Simulation summary

Mg2Cr3O8 (space group P-1) by r2SCAN+U -> dNN(Cr–O) 1.78 Å, dNN(Mg–O) 2.00 Å
Rb6CeCl8 (space group Fm-3m) by r2SCAN+U -> dNN(Ce–Cl) 2.90 Å, dNN(Rb–Cl) 3.33 Å
NiTi4Te8 (space group C2/m) by r2SCAN+rVV10 -> 3d-projected electron count per Ni site in the occupied bands 8.9, occupied Ni 3d band center relative to the Fermi level -1.88 eV, 3d-projected electron count per Ti site in the occupied bands 2.9, occupied Ti 3d band center relative to the Fermi level -2.35 eV, 5s-projected electron count per Te site in the occupied bands 1.8, occupied Te 5s band center relative to the Fermi level -11.62 eV
RaSr3Br8 (space group I4/mmm) by r2SCAN+rVV10 shifted to the HSE06 gap -> RI (long-wavelength limit) 1.79, high-frequency dielectric constant 3.22, refractive index n (λ = 589 nm) 1.83, birefringence Δn at long wavelengths 0.000, birefringence value (Δn) at λ = 589 nm 0.000, reciprocal dispersive power 36
LaRhP (space group P213) by r2SCAN meta-GGA -> density of states at the Fermi level 0.41 per eV per atom
CsNa2SbBr6 (space group R3) by r2SCAN shifted to the HSE06 gap + SOC -> refractive index for 589 nm light polarised normal to the c axis 2.06, nc(589 nm) 2.05
Tl3LaTm2Se6 (space group C2/m) by r2SCAN+rVV10 -> cell volume per atom 29.0 Å³/atom
CeIn2PuSe4 (space group P2/m) by HSE06 hybrid DFT -> computed Eg (direct) 1.50 eV
DyNi4Au (space group F-43m) by r2SCAN meta-GGA -> elastic tensor component C11 250 GPa, elastic tensor component C12 120 GPa, elastic tensor component C44 78.2 GPa
Pd5Zn2Sb (space group Fmm2) by r2SCAN meta-GGA -> magnitude of the Sb quadrupole coupling constant 13.4 MHz, Sb NQR frequency ν_NQR (highest line) 3.59 MHz
C18H14O2 (space group P-1) by r2SCAN+rVV10 -> DOS effective mass md* of the conduction band 4.8 m0, electron effective density of states (Nc) at 300 K 2.6e+20 cm⁻³, energy of the next conduction band above the lowest one 0.15 eV, mh 4.4 m0, density of states effective mass of holes 4.9 m0, NV (300 K) 2.7e+20 cm⁻³
Rh4PdAl5 (space group P4/mmm) by r2SCAN meta-GGA -> width of the hyperbolic region 0.00 eV, mean ε2 over 800–2500 nm (interband only, no Drude term) 32
SrAgGe2O6 (space group C2/c) by r2SCAN meta-GGA -> shear modulus 22.2 GPa, Young's modulus of elasticity 60.9 GPa, Poisson's coefficient ν 0.37, calculated density 4.75 g/cc, inverse volume compressibility 76.8 GPa, universal anisotropy factor AU 1.7
Hf7SiO16 (space group P-1) by r2SCAN meta-GGA -> mean Bader charge on hafnium atoms 2.72 e, mean Bader charge on silicon atoms 3.29 e, mean Bader charge on oxygen atoms -1.40 e
SrLaCuTeS2 (space group Cmcm) by r2SCAN+rVV10 -> ΔEf -1.76 eV per atom
TiPd4Cu5 (space group P-1) by r2SCAN meta-GGA -> ΔEf -0.25 eV per atom